Computed values

| Formula | Space group | Case | Functional | Result | experimental value |
|---|---|---|---|---|---|
| CsHClF | Ima2 | - | r2SCAN | magnetic moment 0.00 μB per atom | - |
| CoPt2Zn | I4/mmm | - | r2SCAN | magnetic moment 0.59 μB per atom | - |
| Mg$_{3}$NiO$_{4}$ | No. 221 | - | HSE06+D3 | computed least direct gap 5.55 eV; density 4.56 g/cm³ | - |
| LuCuSe2 | P21/c | start: HSE06 | GW (G0W0 from HSE06) | computed band gap 2.04 eV | - |
| UVO$_{5}$ | No. 28 | - | r²SCAN+rVV10 | density 6.70 g/cm³; energy above competing phases -22 meV/atom; cohesive energy 6.64 eV/atom | UVO5 (Pbcm): density = 6.71 g/cm³ (single crystal, X-ray diffraction) |
| SmTlPb2 | Cmcm | - | r2SCAN | density 10.71 g/cm³; energy above competing phases 69 meV/atom; states at Fermi level 0.50 per eV per atom | - |
| LiCuRe$_{2}$O$_{8}$ | No. 216 | - | r2SCAN | volume 13.4 Å³ per atom | - |
| CaGa2N2 | P63/mmc | start: r²SCAN | G0W0 from r²SCAN | least direct gap by G0W0 from r2SCAN 2.48 eV; excess of the least direct gap over the band gap by G0W0 from r2SCAN 0.00 eV | - |